Simulation summary

clean Si(111)-2×2 with adatoms, reaction NH3(g) → NH2* + H* (dissociative adsorption; NH2 goes to the Si adatom and H to the Si rest atom) at an adatom and the nearest rest atom (bare Si and bare Si), 1.54 nm² cell; r2SCAN+rVV10; Δμ⊥ per cell (TS minus unreacted surface, positive toward vacuum) 0.51 e Å; Hirshfeld charge at the TS geometry of the N atom taking part in the reaction -0.18 e; Hirshfeld charge at the TS geometry of the H atom taking part in the reaction 0.01 e; change in the cell's outward dipole (with the products adsorbed, from the surface before the step) 0.38 e Å